First-principles data

Task: estimate the PBEsol+DMFT result for the (101) surface of Sr3Ti2O6 (I4/mmm) (7.6 Å film).
Answer: highest long-lived on-site d-electron moment in the paramagnetic (PM) phase 0.902 Bohr magnetons and largest unscreened (instantaneous) d-shell local moment 1.396 Bohr magnetons

Task: estimate the r2SCAN meta-GGA result for SrMgAuAg (R3m).
Answer: unit cell dimension a 4.708 angstrom, unit-cell edge length c 15.88 angstrom, density 6.811 g/cc, average nearest-neighbour interatomic distance 2.883 angstrom and shortest interatomic distance 2.759 angstrom